First-principles data

compound  space group  case  theory  remark  result
β-gallia  C2/m, no. 12  Ta at the Ga position, Ga_oct site, charge state +2, n_def = 1 × 10²⁰ cm⁻³, scattering by free carriers not included  HSE06 (partly with r²SCAN force constants) + T-matrix and Boltzmann transport  the same calculation in r2SCAN missed its lab check on dopants that give free carriers  average phonon-defect relaxation rate 1/τ at 1.5 THz, mass mismatch only 1.6 ns⁻¹; average phonon-defect relaxation rate 1/τ at 2 THz, mass mismatch only 9.2 ns⁻¹; average phonon-defect relaxation rate 1/τ at 3 THz, mass mismatch only 86 ns⁻¹; average phonon-defect relaxation rate 1/τ at 4 THz, mass mismatch only 55 ns⁻¹; average phonon-defect relaxation rate 1/τ at 6 THz, mass mismatch only 27 ns⁻¹
the aqueous cleavage of the Ge-O bond of GeCl2(OH)-OGeH3 (a cluster model of GeO2) by water  -  3 further explicit waters, in pure water, associative path  PBE0-D3(BJ)/SMD//B3LYP-D4  this method missed its lab check  Gibbs free energy of the reactant complex relative to the separated reactants at 25 °C 11.6 kJ mol⁻¹; free energy of the Ge–O bond-forming transition state TS1 relative to the isolated reactants at 25 °C 32.3 kJ mol⁻¹; G(first intermediate, adduct) − G(separated reactants) at 25 °C 15.9 kJ mol⁻¹; G(TS2) − G(separated reactants) for H transfer at 25 °C 22.8 kJ mol⁻¹; relative free energy at 25 °C of the adduct formed as the second intermediate, with the sum of the isolated reactants set to zero 22.8 kJ mol⁻¹; free energy of adduct intermediate IM3 with respect to the isolated reactants at 25 °C 19.1 kJ mol⁻¹
the reaction CH3F* → CH3* + F* on Ru/Si-terminated CsCl-type RuSi(110)  -  -  rev-vdW-DF2  -  C–F distance in the transition state, breaking bond 1.94 Å; absolute value of the transition-state imaginary frequency, frozen slab 468 cm^-1; total net Bader charge of the adsorbed species in the TS geometry -0.44 e; ZPE(TS) − ZPE(reactant state) -0.11 eV
one Cu atom on free-standing monolayer 1H-MoSe2 with O in place of one Se of the upper face  -  -  HSE06+rVV10 on r²SCAN+rVV10 geometries  not checked against measurements; the path crosses beside the opening  energy barrier for penetration through the sheet from above, measured from the landing site 1.78 eV; energy barrier for penetration through the sheet from below, measured from the landing site 1.80 eV
indium at the coincidence-lattice interface of copper (111) with the tantalum-terminated (0001) face of WC-type TaN  -  area per solute 0.66 nm², supercell with 4:3 surface cells, rotation angle 30°, in-plane strains in TaN of -0.6% and -0.6%  r²SCAN  not checked against measurements; an idealized interface, with no sites tried inside the TaN; the host has moments that may be an artifact; the conductor would break within itself first  free-surface segregation energy of a solute from a substitutional site in bulk Cu to the TaN fracture surface (negative if bound) -1.15 eV
F on O's site in a stack of amorphous SiO2 between W(110) electrodes with 1.8 more O per nm²  -  distance to the outermost electrode plane 9.6 Å, interface 1, in am-SiO2, coordination 2 Si, sheet density 8.8×10¹³ cm⁻²  r²SCAN  one site in one model; the defect moves or rebonds away from this site; not checked against measurements  formation energy with E_F at the electrode Fermi level, relative to F2 and O2 molecules 1.97 eV
gas-phase dissociative ionization e⁻ + Ge(vinyl)3 → Ge(vinyl)2 + C2H3⁺ + 2 e⁻  -  -  PBE0-D3(BJ)//ωB97X-D3(BJ)  not checked against measurements  0 K thermochemical threshold energy 11.06 eV
methylated amorphous SiO2 with 2.8 × 10¹⁴ Si-CH3/cm² and 1.4 × 10¹⁴ OH/cm² (SiOCH model)  -  reaction O-H* + RuCp2 → O-Ru(C5H5)* + CpH (RuCp2 = bis(cyclopentadienyl)ruthenium), 1.45 nm² periodic slab, gas held at 10 Pa  transition-state theory on ωB97M-V//r²SCAN+rVV10  r2SCAN+rVV10 missed its lab check on sticking probabilities; a lower path may exist; one patch of a glass that a learned potential made; the slab may have a lower form  log10 of the net turnover frequency in s⁻¹ at 150 °C, neglecting competing reactions -20.0; log10 of the net turnover frequency in s⁻¹ at 250 °C, neglecting competing reactions -15.8; log10 of the net turnover frequency in s⁻¹ at 350 °C, neglecting competing reactions -13.3; log10 of the net turnover frequency in s⁻¹ at 450 °C, neglecting competing reactions -11.4
elementary step IrO(hfac)* → hfac* + IrO* over Ir(211)  -  hfac: hexafluoroacetylacetonate  rev-vdW-DF2  this method puts whole depositions too far uphill  reaction energy with each species adsorbed separately -0.76 eV
InAl7N8  Cm  interstitial Cl, an ordered alloy  DD-RSH-CAM  a lower state may be missing; not converged with the cell's size; a charge may not be stable; this method missed its lab check on levels  emission bandwidth at 300 K for hole capture by a center of charge -1 0.66 eV
EtSH adsorbed on Si(100)-(2×1), with one NH2 and one H on each dimer, and every NH2 on the same side of the row  -  adsorbed as the whole molecule, 0.85 per square nanometre  r²SCAN+rVV10  not checked against measurements  adsorption energy, negative when adsorption is favourable -0.40 eV
Ce-doped t-Hf0.5Zr0.5O2 (P42/nmc, 6.25% Ce on cation sites)  -  -1% biaxial strain relative to the polar phase's (111) plane, lowest-energy orientation for this phase, one Hf15Zr15Ce2O64 SQS cell  r²SCAN  the same calculation in r2SCAN+rVV10 missed its lab check  energy relative to the polar o-phase (Pca2_1) film 41.7 meV per formula unit
the gas-phase reaction SiH3(vinyl) → SiH2 + C2H4  -  -  PBE0-D3(BJ)  not checked against measurements  ΔrH(298 K) 240.3 kJ mol⁻¹; ΔrS(298 K, 1 bar) 140 J/(mol K)
gaseous Cu(dmap)⁻  -  doublet, anion of: (1-dimethylamino-2-propoxo)copper  ωB97X-D3(BJ)  -  zero-point energy 4.640 eV
the gas-phase ion-pair formation e⁻ + AlH2(NHtBu) → AlH(NHtBu)⁺ + H⁻ + e⁻  -  -  CCSD(T)//ωB97X-D3(BJ)  not checked against measurements  0 K thermochemical threshold energy 9.14 eV
Ge-Ge bond cleavage by HF in the germanium cluster model Ge(GeH3)(OH)2-GeH3 in water  -  adduct-free direct alternative to the lowest reaction path identified, at 1 M etchant with 3 more explicit waters  ωB97M-V/SMD//B3LYP-D4  this method missed its lab check; ωB97M-V's barriers for Ge and SiGe are far above those from measured etch rates  overall free-energy barrier ΔG‡ (25 °C, largest climb from the reactants or any earlier minimum) 134.9 kJ mol⁻¹
polar orthorhombic HfO2 (space group Pca2₁)  -  (001) film, biaxial strain ε = -2%, lowest-lying unconstrained +P to −P path found, 32 f.u.  HSE06 on r²SCAN+rVV10 geometries  -  calculated band gap (at the transition state) 6.2 eV
non-crystalline InGaZnO4 formed by cooling at 270 kelvin per picosecond  -  O atom (bonded to 2 In, 1 Ga and 1 Zn at 1.83 to 2.21 Å), no defects, quench #1  LAK on r²SCAN geometries  such values missed their lab check; a learned potential made the glass  oxygen-17 quadrupolar coupling C_Q -2.58 MHz
amorphous InGaZnO_x (In/Ga/Zn molar ratio 1/3/2)  -  O atom (of a hydroxyl; neighbours Zn at 1.97 Å (which has 4 O), In at 2.11 Å (6 O); H at 0.984 Å; 0.98 Å from the defect) at interstitial H (charge +1; as a hydroxyl; nearest metals Zn at 2.5 Å, In at 2.7 Å, Zn at 2.8 Å, Ga at 3.0 Å and Zn at 3.0 Å)  LAK with a full core hole on r²SCAN geometries  such values missed their lab check; a learned potential made the glass  O K-edge XAS onset shift vs. the same atom in the defect-free structure 2.36 eV; shift in the center of gravity of the O K-edge absorption relative to the same atom without the defect 0.89 eV
one Cr atom on free-standing monolayer h-BN with a six-atom hole (one ring)  -  -  RPBE on r²SCAN+rVV10 geometries  the same calculation in r2SCAN+rVV10 missed its lab check  −ΔE_ads at the most stable site, relative to the free atom 4.15 eV; energy change from an adatom on the pristine sheet to the most stable site -4.28 eV
F on O's site in amorphous Ga-Zn oxide (Ga:Zn = 5:1)  -  at an O site originally bonded to Ga at 1.81 Å, Ga at 1.84 Å, Zn at 2.08 Å  HSE  a learned potential made the glass; not checked against measurements; one site in one model  energy of the oxygen vacancy filling reaction with half a molecule of F2 (defect charge 0 unfilled and +1 filled, Fermi level at the conduction band minimum, negative if favoured) -3.22 eV; energy of the oxygen vacancy filling reaction with half a molecule of F2 (defect charge +2 unfilled and +1 filled, Fermi level at the conduction band minimum, negative if favoured) -4.58 eV
zinc-blende Ge0.5Si0.5  -  Pb at the Si position, chemical potentials referenced to the elemental phases  r²SCAN with HSE06 band edges  not checked against measurements  defect formation enthalpy with the Fermi energy at midgap 1.06 eV; most stable charge state with the Fermi level at midgap 0.00 e
AlN(0001), with NH2 on three in four of the top Al atoms and NH3 on the rest  -  bis(acetylacetonato)dicarbonylruthenium adsorbed, 1.00 nm² cell  r²SCAN+rVV10  not checked against measurements; crowded by its periodic images; the polar slab has an unscreened field  E_ads of the molecule (negative = bound) -0.75 eV
gas-phase dissociative ionization e⁻ + IrCp(CO) → Ir(CO)⁺ + Cp + 2 e⁻  -  -  B2GP-PLYP-D3(BJ)//ωB97X-D3(BJ)  not checked against measurements; a ground state's spin is unsure  0 K thermochemical threshold energy 12.00 eV
MoSe2/Ga2Se3 heterobilayer with polar α-In2Se3-type Ga2Se3  -  2×2 on √3×√3 cells, rotated by 30°, the polar layer strained to fit, as the polar layer's dipole switches from away from MoSe2 to toward it  optB86b-vdW  not checked against measurements  change in areal energy density 1.07 meV/Å²; change in the vacuum electrostatic potential offset V_top − V_bottom 2.097 V; shift of the MoSe2 valence band maximum relative to that of the polar layer -1.006 eV; change in the atom-averaged electrostatic potential difference V(MoSe2) − V(polar layer) 0.992 V
nickel monosilicide  Pnma, no. 62  freestanding (010) thin film (t = 1.34 nm), 8 monolayers  PBEsol on rescaled r²SCAN geometries  -  N(E_F) 0.331 states/(eV atom)
180° DW on (100) in o-ZrO2 (Pca21)  -  with the tetragonal pattern reversed and the polar layers in register, strained across the polar axis by -3% along a and 0% along b  r²SCAN  not checked against measurements  domain wall energy per unit area 188.2 mJ/m²; energy barrier for rigid translation of the entire wall by one step, O crossing the cation plane 30.2 mJ/m²; change in polarization across the wall, with oxygen crossing the cation plane 133.6 μC/cm²
protolytic ligand substitution of MoCl5(g) with HN(CH3)2(g) that produces Mo(N(CH3)2)Cl4(g) and releases HCl(g)  -  -  transition-state theory with Eckart tunneling on r²SCAN-D4//ωB97X-D3(BJ)  the same calculation in ωB97M-V missed its lab check on rates  log10 rate constant (cm3 molecule-1 s-1, 100 °C, high-P limit) -16.3; log10 rate constant (cm3 molecule-1 s-1, 200 °C, high-P limit) -16.1; log10 rate constant (cm3 molecule-1 s-1, 300 °C, high-P limit) -15.8; log10 rate constant (cm3 molecule-1 s-1, 400 °C, high-P limit) -15.6
reaction Ti(C6H6)* → Ti(cyclo[CCHCHCHCHCH])* + H* on Al-terminated Al3Ti(110)  -  -  r²SCAN+rVV10//rev-vdW-DF2  this method puts whole depositions too far uphill; may include the slab's own magnetism  reaction energy with each species adsorbed separately 0.72 eV
one Ta atom on free-standing monolayer 1H-WSe2 with a vacancy of one W and three of its Se neighbours (cut from the upper face)  -  -  HSE06+rVV10 on r²SCAN+rVV10 geometries  not checked against measurements; leaving the opening costs more  energy barrier for penetration through the sheet from above, measured from the landing site 0.12 eV; energy barrier for penetration through the sheet from below, measured from the landing site 0.53 eV
gaseous ReF3  -  name: rhenium trifluoride  B2GP-PLYP-D3(BJ)//ωB97X-D3(BJ)  -  relative electronic energy of the quintet state (triplet = 0) 0.24 eV
5-atom Mo cluster on TiN(111), with a full layer of O in the places of the next N, and H on one O in three  -  most stable of the structures adsorbed flat  r²SCAN+rVV10  an idealized termination  minimum Mo-Mo interatomic distance in the cluster 2.12 Å; nearest-neighbor distance to a surface O atom 2.06 Å; net Bader charge of the cluster 1.64 e; m_s of the cluster (Hirshfeld, net) 0.0 μB; cluster adhesion energy referenced to the unrelaxed gas-phase cluster in its supported shape (positive means bound) 5.30 eV